VMo₄Ge₃ (I4/mcm, #140) by r2SCAN meta-GGA → formation energy from the elements -0.2 eV per atom
Ra₃Zn₂Ga (C2/c, #15) by r2SCAN meta-GGA → formation energy from the elements -0.2 eV per atom
TlCuTe (P4/nmm, #129) by r2SCAN+rVV10 → formation energy from the elements -0.2 eV per atom
Ni7SnB16O32 (C2) by r2SCAN+U → formation energy from the elements -2.2 eV per atom
ordered RhSn₀.₅Ge₀.₅ (P2₁/c, #14) by r2SCAN meta-GGA → formation energy from the elements -0.6 eV per atom
Co4AlGe3 (R3) by GGA-PBEsol → formation energy from the elements -0.4 eV per atom
Ti₄ZnN₂ (Cmcm, #63) by r2SCAN meta-GGA → formation energy from the elements -1.3 eV per atom
BaGaAlO4 (C2) by HSE06 hybrid DFT → formation energy from the elements -2.7 eV per atom